DFT results

amorphous In-Zn-O with In:Zn = 1:5, In atom (neighbours O at 2.13, 2.15, 2.17 and 2.32 Å; H at 2.22 Å; nearest metal Zn at 2.79 Å; 2.15 Å from the defect) with the most spin in its sphere at an O vacancy holding one H (charge 0; as H on metal; the missing O was bonded to 2 In and 1 Zn; nearest metals Zn at 2.0 Å, In at 2.1 Å, In at 2.6 Å, Zn at 2.8 Å and Zn at 3.0 Å) by DFT (r2SCAN) (remark: not checked against measurements; a learned potential made the glass; it may ionize in a larger cell; this method's Ga and In couplings were 30 to 70% too small in two measured radicals; the isotropic part lacks core polarization; this form is never the stable one in HSE06) -> Fermi contact term for ¹¹⁵In 2433 MHz, weakest principal hyperfine coupling to the indium-115 nucleus 2363 MHz, A_mid(¹¹⁵In) (hyperfine principal value of intermediate magnitude) 2368 MHz, A_max(¹¹⁵In) (hyperfine principal value of largest magnitude) 2569 MHz
amorphous InGaZnO4 (cooled at 3 K/ps), In atom (neighbours O at 2.03, 2.10, 2.12 and 2.12 Å; nearest metal Zn at 3.00 Å; 2.5 Å from the defect) at an O vacancy with one H 4.1 Å away (charge 0; as H on metal; the missing O was bonded to 1 In, 1 Ga and 1 Zn; the metals nearest to the vacant site are In at 2.2 Å, Zn at 2.3 Å, In at 2.5 Å, Zn at 2.5 Å and Zn at 3.2 Å) by LAK on r²SCAN geometries (remark: not checked against measurements; a learned potential made the glass; the structure isn't a minimum in HSE06; it may ionize in a larger cell; the isotropic part lacks core polarization; this form is never the stable one in HSE06) -> Fermi contact term for ¹¹⁵In 594 MHz, weakest principal hyperfine coupling to the indium-115 nucleus 583 MHz, A_mid(¹¹⁵In) (hyperfine principal value of intermediate magnitude) 587 MHz, A_max(¹¹⁵In) (hyperfine principal value of largest magnitude) 612 MHz